DFT results

| compound | space group | system | functional | shear modulus [GPa] | Young's modulus [GPa] |
|---|---|---|---|---|---|
| GdAuSb | P63/mmc | - | DFT-r2SCAN | 36 | 93 |
| GdLuAu2 | Fm-3m | - | DFT-r2SCAN | 31 | 84 |
| TlNi2SbTe2 | P63/mmc | non-spin-polarized | DFT-r2SCAN | 15 | 40 |
| Os2Al3 | I4/mmm | - | DFT-r2SCAN | 131 | 328 |
| ThCuGa | P63/mmc | - | DFT-r2SCAN | 53 | 136 |
| metatelluric acid (H2TeO4) | P21/c | - | r2SCAN+rVV10 | 51 | 120 |
| ScTiV2B6 | Amm2 | - | DFT-r2SCAN | 228.2 | 524 |
| ScBC | P63/mmc | - | DFT-r2SCAN | 224 | 509 |